{"compound": "Ba2AgAuP2", "space_group": "P-6m2", "method": "r²SCAN+rVV10", "Ba 5p PDOS per atom integrated over occupied states": 6.0, "mean energy of the filled barium 5p states measured from the Fermi level [eV]": -13.89, "Ag 4d PDOS per atom integrated over occupied states": 9.8, "mean energy of the filled silver 4d states measured from the Fermi level [eV]": -5.41, "Au 5d PDOS per atom integrated over occupied states": 9.7, "mean energy of the filled gold 5d states measured from the Fermi level [eV]": -5.19}
{"compound": "Ag2 Ce1 Cl8", "space_group": "C2/c, no. 15", "method": "r²SCAN+rVV10", "atomic volume [Å³/atom]": 26.9}
{"compound": "Al8 Mg1 Y3", "space_group": "R3m, no. 160", "method": "r²SCAN", "imaginary part of the dielectric constant due to interband transitions at 3 eV": 18, "imaginary part of the dielectric constant due to interband transitions at 5 eV": 6.3}
{"compound": "La3Cu2Ag", "space_group": "P-3m1", "method": "r²SCAN", "La 5d PDOS per atom integrated over occupied states": 2.3, "mean energy of the filled lanthanum 5d states measured from the Fermi level [eV]": -1.79, "La 4f PDOS per atom integrated over occupied states": 0.2, "mean energy of the filled lanthanum 4f states measured from the Fermi level [eV]": -1.39, "Cu 3d PDOS per atom integrated over occupied states": 9.7, "mean energy of the filled copper 3d states measured from the Fermi level [eV]": -2.97}
{"compound": "Mg1 Y2", "space_group": "Cmcm, no. 63", "method": "r²SCAN", "hyperbolic spectral bandwidth Δ(ħω) [eV]": 0.00, "interband ε_2 averaged over 800–2500 nm": 30}
{"compound": "Ge1 Te4 Y2", "space_group": "C2/m, no. 12", "method": "r²SCAN+rVV10", "NN Ge–Te separation [Å]": 2.99, "NN Y–Te separation [Å]": 3.01}
{"compound": "Cs2 Nd1 Pr1 S4", "space_group": "P2/m, no. 10", "method": "r²SCAN+rVV10 shifted to the HSE06 gap", "refractive index n (λ → ∞)": 2.18, "optical permittivity ε_opt": 4.75, "index of refraction n for 589 nm light": 2.29, "static electronic birefringence": 0.079, "birefringence at 589 nm": 0.101, "V_d": 13}
{"compound": "Cl9 Li2 Np1 Rb3", "space_group": "P-3m1, no. 164", "method": "r²SCAN+rVV10", "magnetic moment at the Np site [μB]": 2.85}